{"formula": "monoclinic Co2ZnB", "sg": "P21/m, monoclinic", "xc": "PET-OMat-S (machine-learned potential)", "V/N [Å³ per atom]": 10.1}
{"formula": "rhombohedral MgY2HfO6", "sg": "R3, rhombohedral", "xc": "sX-LDA", "computed largest gap near EF [eV]": 6.037, "computed E_LUMO − E_HOMO [eV]": 6.037}
{"formula": "Sc2PAs", "sg": "R-3m", "case": "(11-20) surface, 7.5 Å film", "xc": "HISS", "remark": "doubtful: it includes the strain energy of another functional's geometry", "surface formation energy [J/m2]": 1.56}
{"formula": "orthorhombic CoNi2", "sg": "Immm, orthorhombic", "case": "(001)-oriented surface, 7.3 Å thin film", "xc": "DFT-PBEsol", "surface formation energy [J/m2]": 2.76}